1. Ca1 Ni1 Sn3 in No. 65: r²SCAN elastic tensor component C11 127 GPa, elastic tensor component C12 51.0 GPa, elastic tensor component C13 24.2 GPa, elastic tensor component C22 150 GPa, elastic tensor component C23 37.0 GPa, elastic tensor component C33 110 GPa
2. Ag1 Ga2 Ni2 in No. 127: r²SCAN imaginary dielectric function ε2 (interband only) at 3 eV 13, imaginary dielectric function ε2 (interband only) at 5 eV 11